DFT results

the aqueous cleavage of the Ge-O bond of Ge(GeH3)(OH)2-OGeH3 (a cluster model of germanium's native oxide) by H2O2 (keeping its O-O bond) (3 further explicit waters, etchant at 1 mol/L, associative path) was studied in r2SCAN-D4/SMD//B3LYP-D4 (remark: this method missed its lab check; in ωB97M-V/SMD it lies below a neighboring minimum, so is no barrier from that side), where its Gibbs free energy of the first transition state (Ge-O bond formation and 2 H transfers) relative to the separated reactants at 25 °C equals 54.3 kJ mol⁻¹, its relative free energy of the second transition structure (H transfer) at 25 °C, with the sum of the isolated reactants set to zero equals 53.0 kJ mol⁻¹ and its G(TS3, Ge-O breaking) − ΣG(isolated reactants) at 25 °C equals 40.4 kJ mol⁻¹.

Within ωB97M-V/C-PCM//B3LYP-D4, the aqueous cleavage of the Si-O bond of Si(CH3)2F-OSiH3 (a cluster model of a low-k organosilicate) by water (3 further explicit waters, in pure water, associative path) (remark: this method missed its lab check; no saddle was found, so a constrained structure stands in for it; in ωB97M-V/SMD it lies below a neighboring minimum, so is no barrier from that side) is found to have a Gibbs free energy of the first transition state (Si-O bond formation) relative to the separated reactants at 25 °C of 95.0 kJ mol⁻¹.